First-principles data

| crystal | case | functional | remark | electronic reaction energy [eV] | reaction free energy with each gas at 1 bar (200 °C) [eV] | reaction free energy with each gas at 1 bar (300 °C) [eV] | reaction free energy with each gas at 1 bar (400 °C) [eV] |
|---|---|---|---|---|---|---|---|
| reaction Ru(C6H6)(chd)(g) + 5 H2(g) → Ru(s) + 6 C2H4(g) | chd: 1,3-cyclohexadiene | RPBE//rev-vdW-DF2 | this method missed its lab check, putting depositions too far uphill | -0.78 | -1.26 | -1.48 | -1.68 |
| reaction 2 Ni(tmeda)Cl2(g) + 4 SiHCl3(g) → Ni2Si(s) + 2 tmeda(g) + 3 SiCl4(g) + 4 HCl(g) | tmeda: tetramethylethylenediamine | optB88-vdW//rev-vdW-DF2 | this method missed its lab check, putting depositions too far uphill | 0.29 | -2.00 | -2.41 | -2.83 |